1. C4H7I2NS2 (No. 9), under 10 GPa: rVV10 hole mass (harmonic mean over directions) 1.706 m_e
2. MgCd2ZnTe4 (R3m): PBEsol hole mass (harmonic mean over directions) 0.218 m_e
3. magnesium pyroarsenate (No. 2): PBEsol (remark: doubtful) hole mass (harmonic mean over directions) 4.070 m_e
4. UZn2P2O10 (C2/m): PBEsol+SOC hole mass (harmonic mean over directions) 2.422 m_e
5. bromellite (beryllia), -2.4% [1-100] uniaxial strain: r2SCAN+rVV10 hole mass (harmonic mean over directions) 1.105 m_e, energy relative to the unstrained cell 5.457 meV/atom, uniaxial stress, positive in tension -10.20 GPa
6. GeTeF6 (No. 148), under 10 GPa: PBEsol hole mass (harmonic mean over directions) 0.537 m_e
7. C10H12O8 (P-1), at 2 GPa: LDA (remark: doubtful) hole mass (harmonic mean over directions) 4.324 m_e
8. Ge3Si3N8 (No. 5): r²SCAN (remark: doubtful) hole mass (harmonic mean over directions) 1.446 m_e